First-principles data

With PET-MAD-S 1.6 (machine-learned potential), we obtain for Sn6CuAg5 (R-3) (remark: doubtful: the cell and its end members may not have kept one structure) an enthalpy of mixing ΔH_mix from the P63/mmc end members SnCu and SnAg of 2.938 meV/atom.